DFT results

AlN, Be-Y pair (BeAl–YAl), charge 0, spin 1/2, about C1 symmetry, nucleus: N with 4 Al at 1.85 to 1.90 Å, 2.83 Å from the atom with the most spin by DD-PBE0 on HSE06 geometries → a_iso(¹⁴N) 0.89 MHz, ¹⁴N anisotropic hyperfine constant b (A∥ = a + 2b) 1.57 MHz, ¹⁴N NQCC -0.25 MHz, ∫(ρ↑ − ρ↓) dV over the atom's Voronoi cell 0.025 electrons
BN in #216, C-S pair (CN–SN), charge +1, spin 1/2, about Cs symmetry, nucleus: N with 4 B at 1.55 to 1.58 Å, 2.56 Å from the atom with the most spin by r2SCAN on HSE06 geometries (remark: in a test radical the isotropic part was over 25% off the all-electron value) → a_iso(¹⁴N) 9.06 MHz, ¹⁴N anisotropic hyperfine constant b (A∥ = a + 2b) 4.07 MHz
monoclinic HfO2, Nb-N pair (Nb(Hf)–N(i)), charge +1, spin 1/2, about C1 symmetry, nucleus: N with 1 O at 1.33 Å, 1 Nb at 2.09 Å and 2 Hf at 2.21 to 2.46 Å, part of the defect and with the most spin by HSE (remark: this charge is never the stable one) → a_iso(¹⁴N) 17.8 MHz, ¹⁴N anisotropic hyperfine constant b (A∥ = a + 2b) 29.5 MHz, ∫(ρ↑ − ρ↓) dV over the atom's Voronoi cell 0.553 electrons, l = 0 projected spin population in the atom's PAW sphere 0.013 electrons, l = 1 component of the spin population in the atom's PAW sphere 0.373 electrons
GaN, Mo atom occupying a Ga lattice site (MoGa), charge +1, spin 1, about C3v symmetry, nucleus: N with 4 Ga at 1.94 to 1.95 Å, 4.98 Å from the atom with the most spin, mean of 3 alike by r2SCAN on HSE06 geometries (remark: in a test radical the isotropic part was over 25% off the all-electron value) → a_iso(¹⁴N) 0.89 MHz, ¹⁴N anisotropic hyperfine constant b (A∥ = a + 2b) 0.13 MHz
Si2N2O in #36, Sc atom occupying a Si lattice site (ScSi), charge +1, spin 1, about C1 symmetry, nucleus: N with 2 Si at 1.73 Å and 1 Sc at 2.08 Å, 3.0 Å from the atom with the most spin by DD-PBE0 on HSE06 geometries → a_iso(¹⁴N) 11.7 MHz, ¹⁴N anisotropic hyperfine constant b (A∥ = a + 2b) 18.4 MHz, ¹⁴N NQCC 5.68 MHz, ∫(ρ↑ − ρ↓) dV over the atom's Voronoi cell 0.799 electrons
rutile GeO2 in P42/mnm, N on O's site next to N on O's site, charge +1, spin 1/2, about C1 symmetry, nucleus: N with 1 N at 1.44 Å and 2 Ge at 1.92 to 1.93 Å, part of the defect and with the most spin by HSE (remark: this charge is never the stable one) → a_iso(¹⁴N) 38.7 MHz, ¹⁴N anisotropic hyperfine constant b (A∥ = a + 2b) 37.4 MHz, ¹⁴N NQCC -4.50 MHz, quadrupole asymmetry parameter 0.44, ∫(ρ↑ − ρ↓) dV over the atom's Voronoi cell 0.709 electrons, l = 0 projected spin population in the atom's PAW sphere 0.023 electrons
beta-Si3N4, Re atom occupying a Si lattice site (ReSi), charge +2, spin 1/2, about Cs symmetry, nucleus: N with 2 Si at 1.77 to 1.79 Å and 1 Re at 1.85 Å, 1.85 Å from the atom with the most spin by r2SCAN on HSE06 geometries (remark: in a test radical the isotropic part was over 25% off the all-electron value) → a_iso(¹⁴N) -2.41 MHz, ¹⁴N anisotropic hyperfine constant b (A∥ = a + 2b) 2.27 MHz
monoclinic ZrO2 in P21/c, N on O's site next to Si on Zr's site, charge 0, spin 1/2, on the O site with 4 Zr at a mean 2.21 Å, about C1 symmetry, nucleus: N with 1 Si at 1.77 Å and 3 Zr at 2.42 to 2.86 Å, part of the defect and with the most spin by PBEsol on HSE06 geometries (remark: this charge is never the stable one) → a_iso(¹⁴N) 20.2 MHz, ¹⁴N anisotropic hyperfine constant b (A∥ = a + 2b) 31.1 MHz, ¹⁴N NQCC 4.19 MHz, ∫(ρ↑ − ρ↓) dV over the atom's Voronoi cell 0.689 electrons
MgO, N-Na pair (NO–NaMg), charge +3, spin 1/2, about C1 symmetry, nucleus: N with 2 O at 1.36 to 1.37 Å, 3 Mg at 1.96 to 2.35 Å and 1 Na at 2.31 Å, part of the defect and with the most spin by DD-PBE0 on HSE06 geometries → a_iso(¹⁴N) 42.6 MHz, ¹⁴N anisotropic hyperfine constant b (A∥ = a + 2b) 37.6 MHz, ¹⁴N NQCC 5.02 MHz, ∫(ρ↑ − ρ↓) dV over the atom's Voronoi cell 0.576 electrons
bixbyite In2O3 in #206, N-vacancy pair (NO–VIn), charge 0, spin 1, on the In site with 6 O at a mean 2.19 Å, about C1 symmetry, nucleus: N with 1 O at 1.24 Å and 2 In at 2.50 to 2.54 Å, part of the defect and with the most spin by r2SCAN on HSE06 geometries (remark: in a test radical the isotropic part was over 25% off the all-electron value) → a_iso(¹⁴N) 37.8 MHz, ¹⁴N anisotropic hyperfine constant b (A∥ = a + 2b) -16.6 MHz
A-La2O3, N-N pair (NO–NO), charge +2, spin 1, on the O site with 6 La at a mean 2.73 Å and the O site with 4 La at a mean 2.39 Å, about Cs symmetry, nucleus: N with 1 N at 1.26 Å and 6 La at 2.69 to 3.08 Å, part of the defect and with the most spin by DD-PBE0 on HSE06 geometries → a_iso(¹⁴N) 7.65 MHz, ¹⁴N anisotropic hyperfine constant b (A∥ = a + 2b) -10.6 MHz, ¹⁴N NQCC 0.20 MHz, ∫(ρ↑ − ρ↓) dV over the atom's Voronoi cell 0.841 electrons